DFT results

Calculations on Ba2CaPt7B2 (barium calcium platinum boride) in C2/m with DFT (LDA) yield a density of states within about 0.4 eV of the Fermi energy of 0.245 states/eV per atom.
Calculations on a La_i× center in LaAu6Si2 (lanthanum gold silicide) in P4/mmm (36-atom cell) with DFT-HSE06 yield a density of states within about 0.4 eV of the Fermi energy of 0.294 states/eV per atom.
With HISS, we obtain for the Rh-Cu-Al compound Rh2CuAl8 in C2/m a density of states within about 0.4 eV of the Fermi energy of 0.230 states/eV per atom.
With DFT (LDA), we obtain for Mg substituting for In (12-fold site) in NiIn4 in R-3m (1 in 28) (remark: doubtful: the cells may differ in a second way, such as a distortion that only some of them made, so their differences needn't come from the stated change) a density of states within about 0.4 eV of the Fermi energy of 0.454 states/eV per atom.
With DFT-HSE06, we obtain for a Pb_In center (12-fold site) in La-Fe-In compound LaFeIn5 in P4/mmm (1 in 20) (remark: not the ground state; doubtful: the cells may be in different spin or electronic states, so their differences needn't come from the stated change) a density of states within about 0.4 eV of the Fermi energy of 0.417 states/eV per atom, a spin polarization near the Fermi level of -6.15 %, a net μ_spin per cell of 10.59 μ_B and a max. atomic spin moment ms of 2.993 μ_B.
With DFT-HSE06, we obtain for SnSi5CGe5 in Pmm2 a density of states within about 0.4 eV of the Fermi energy of 0.066 states/eV per atom.
With DFT-PBEsol, we obtain for a Sn_Ga center (9-fold site) in Gd-Pd-Ga compound Gd4PdGa12 in Im-3m (1 in 24) a density of states within about 0.4 eV of the Fermi energy of 0.417 states/eV per atom and a max. atomic spin moment ms of 6.955 μ_B.
With rev-vdW-DF2, we obtain for an Y_In× center in Y-Sc-Pd-In compound YSc2Pd4In in R-3m (32-atom cell) a density of states within about 0.4 eV of the Fermi energy of 0.618 states/eV per atom.
With DFT-HSE06, we obtain for an Au_Ag center in AgTlO2 (silver thallium oxide) in R-3m (6.25% Au) (remark: doubtful) a density of states within about 0.4 eV of the Fermi energy of 0.080 states/eV per atom.
Calculations on an Al_Si center (6-fold site) in SrAu3Si2 (strontium gold silicide) in P-1 (1 in 8) with r2SCAN+SOC yield a density of states within about 0.4 eV of the Fermi energy of 0.343 states/eV per atom.
With optB88-vdW, we obtain for the La-Ir-Co-Au compound La6Ir2CoAu in R3 a density of states within about 0.4 eV of the Fermi energy of 0.824 states/eV per atom.
With BEEF-vdW, we obtain for a Pt_Ru center in MgRu2Ge2 (magnesium ruthenium germanide) in P4/mbm (1 in 12) a density of states within about 0.4 eV of the Fermi energy of 0.380 states/eV per atom.
Calculations on an Y_Mg× center (site 1 of 2) in Mg-Y compound Mg2Y3 in P4/mmm (40-atom cell) with DFT-PBEsol yield a density of states within about 0.4 eV of the Fermi energy of 1.239 states/eV per atom.
With DFT-r2SCAN, we obtain for the Cr-Co-Ga compound CrCo2Ga in P4/mmm a density of states within about 0.4 eV of the Fermi energy of 0.787 states/eV per atom.
Calculations on La2GaAl7 in P4mm with MS-PBEl yield a density of states within about 0.4 eV of the Fermi energy of 0.453 states/eV per atom.
Calculations on Ti5V3N2 in I4/mmm with WC yield a density of states within about 0.4 eV of the Fermi energy of 0.832 states/eV per atom.